tungsten mononitride (space group No. 186), (10-10) surface, 7.6 Å film
functional: DFT-PBE
work function φ: 4.34 eV
experiment: WN (phase not stated): work function 5 eV (capacitor top electrode material)

Ba4Sr, (100)-oriented film, about 11 Å thick ({210} on the underlying cubic axes), with La for the outermost Ba
functional: revPBE
work function φ: 1.19 eV

WGeSi (space group No. 107), (110) surface, 9.2 Å film
functional: DFT-r2SCAN
work function φ: 4.35 eV

AuInSn2, (110)-oriented film, about 7 Å thick (on the ordered crystal's own axes)
functional: DFT-PBE
work function φ: 4.11 eV